Simulation summary

Formula & Symmetry & Method & Result \\
\hline
Sn4Pb9Si3 & P3m1 & PET-MAD-S 1.6 (machine-learned potential) & isotropic shear modulus μ (Hill approximation) 15.26 GPa; VRH-averaged elastic modulus E 40.39 GPa; elastic tensor component C$_{11}$ 57.92 GPa; elastic tensor component C$_{12}$ 27.85 GPa; elastic tensor component C$_{13}$ 26.08 GPa; elastic tensor component C$_{33}$ 67.90 GPa \\
cubic barium chloride & - & TPSS & isotropic shear modulus μ (Hill approximation) 12.43 GPa; VRH-averaged elastic modulus E 32.69 GPa; elastic tensor component C$_{11}$ 51.64 GPa; elastic tensor component C$_{12}$ 18.42 GPa; elastic tensor component C$_{44}$ 10.22 GPa \\
SnCdSeTe & P3m1 & PET-OMat-S (machine-learned potential) & isotropic shear modulus μ (Hill approximation) 8.15 GPa; VRH-averaged elastic modulus E 22.22 GPa; elastic tensor component C$_{11}$ 48.10 GPa; elastic tensor component C$_{12}$ 39.36 GPa; elastic tensor component C$_{13}$ 13.44 GPa; elastic tensor component C$_{33}$ 32.20 GPa \\
GaCu$_2$ScO$_4$ & P-3m1 & DFT-PBEsol & isotropic shear modulus μ (Hill approximation) 50.19 GPa; VRH-averaged elastic modulus E 135.8 GPa; elastic tensor component C$_{11}$ 215.7 GPa; elastic tensor component C$_{12}$ 80.65 GPa; elastic tensor component C$_{13}$ 109.0 GPa \\